DFT results

compound, space group, system, theory, result
Y2Co5P2, P4/mmm, -1.5% biaxial strain in the (001) plane, optB86b-vdW, net spin moment 0.04 Bohr magnetons per atom
cobalt nickel silver antimonide (CoNiAgSb4), No. 12, "(010) biaxial strain, ε = +0.5%", DFT-PBEsol, average volume per atom 20.1 Å³ per atom